Computed values

ωB97X-D3(BJ) gives gaseous NiClBr⁻ (doublet, anion of: bromochloronickel) a vibrational zero-point energy of 0.045 eV.

B3LYP-D4/C-PCM predicts that the second intermediate in the aqueous cleavage of the Ge-Ge bond of GeH(OH)2-GeH3 (a cluster model of germanium) by HF (3 further explicit waters, etchant at 1 mol/L, associative path; at this point: with the bond broken and a new group on the center) has a Ge–Ge_LG distance (LG: leaving group) of 4.257 Å, an internuclear separation R(Ge–F) of the new bond of 1.778 Å and a new bond–leaving group bond angle of 102 degrees.

ωB97M-V//r2SCAN+rVV10 predicts that the reaction O-H* + MoOCl4 → O-MoCl4(OH)* on (101)-oriented α-cristobalite SiO2 with single ≡Si–OH groups at a surface concentration of 4.9 nm⁻² (1.63 nm² supercell) (remark: r2SCAN+rVV10 missed its lab check on barriers; a higher saddle may lie on the way) has an activation energy Ea referenced to the adsorbed state of 1.02 eV and a transition-state energy referenced to the reactants at infinite separation of 0.05 eV.

transition-state theory on HSE06-D3(BJ)//r2SCAN+rVV10 gives the reaction SiH3Cl(g) → SiH3* + Cl* (dissociative adsorption; SiH3 goes to the Si rest atom and Cl to the Si adatom) at an adatom and the nearest rest atom (bare Si and bare Si) on clean Si(111)-2×2 with adatoms (1.54 nm² supercell) (remark: r2SCAN+rVV10 missed its lab check on barriers) a log_10 r for barrier crossing from the gas phase (r in s⁻¹ per unoccupied site, p = 1 Torr, T = 400 °C) of 4.3, a log_10 r for barrier crossing from the gas phase (r in s⁻¹ per unoccupied site, p = 1 Torr, T = 600 °C) of 3.8, a log_10 r for barrier crossing from the gas phase (r in s⁻¹ per unoccupied site, p = 1 Torr, T = 800 °C) of 3.5, a log_10 r for barrier crossing from the gas phase (r in s⁻¹ per unoccupied site, p = 1 Torr, T = 1000 °C) of 3.4, a log10 k for the surface reaction of the adsorbed reactant (k in s⁻¹, 400 °C) of 10.5 and a log10 k for the surface reaction of the adsorbed reactant (k in s⁻¹, 600 °C) of 10.7.

ωB97M-V with measured sublimation enthalpies predicts that the reaction MoCp(CO)2(NO)(g) + 1/6 (CH3)3CNH2(g) → Mo(s) + 1/6 CH3C(CH2)CH3(g) + 11/8 CH2CHCCH(g) + 3/2 CO2(g) + 7/12 N2(g) (remark: this method missed its lab check) has an enthalpy change of the reaction at 298 K of -0.15 eV.

HSE06 on r2SCAN geometries gives an excess Cu atom in BPSG with B:P:Si = 3:2:14 (charge -1, Fermi level at the gap centre, ⟨lowest-energy site⟩ averaged over the simulation cells) (remark: not checked against measurements; the glass is a bond-switching model) a solution energy relative to a free Cu atom of 0.09 eV.

r2SCAN-D4//ωB97X-D3(BJ) predicts that the gas-phase dissociative ionization e⁻ + GeCl3(NEt2) → GeCl2(NEt2)⁺ + Cl + 2 e⁻ (remark: not checked against measurements) has a reaction threshold energy from thermochemistry at 0 K of 10.94 eV.

r2SCAN+rVV10//rev-vdW-DF2 gives the reaction Ta(NH)Br5* → Ta(HBr)NBr4* on N-terminated ε-TaN(10-11) (remark: this method puts whole depositions too far uphill) an energy of reaction with all species adsorbed separately of 1.11 eV.

ωB97M-V/SMD//B3LYP-D4 with no outer waters predicts that the aqueous [Ga(H2PO4)2(H2O)4]⁺ ion (octahedral, singlet, ligand bound by 2 phosphoryl O, protonated at phosphoryl O ×4; ligand, in any protonation state: phosphate) has a lowest Wiberg bond order from Ga to the ligand's phosphoryl O of 0.48, a highest Wiberg bond order from Ga to the ligand's phosphoryl O of 0.49, a minimum gallium–water Wiberg bond index of 0.37 and a maximum Ga–OH₂ Wiberg bond index of 0.39.

CCSD(T)//PBE0-D3(BJ) predicts that the gas-phase reaction SiBr(OMe)3 → Si(OMe)3 + Br has a bond dissociation enthalpy, ΔH_298 of 432.0 kJ/mol.

r2SCAN on r2SCAN+rVV10 geometries predicts that a surface Al atom (bonded to 6 Ni and 2 Al, and to N of the adsorbate; 0.2 Å above the adsorbate-free surface's top heavy atom; one of 2 alike) beside reacted SiH(NMe2)3 (split into C6H18N3Si (on Al and Ni) and H (on Ni)) on clean NiAl(110) surface (adsorbed at an areal density of 1.08/nm²) (remark: other products may be lower) has a net Bader charge of the aluminum atom in the ground state of 1.75 e and a Bader charge of Al with the core hole (hole charge included) of 0.38 e.

PBEsol on r2SCAN geometries gives glide on (111) with slip vector 1/2[1-10] in aluminum monophosphide (AlP) in No. 216 (shuffle set) (remark: not checked against measurements) an unstable SFE with both in-plane and out-of-plane relaxation of 1027 mJ/m².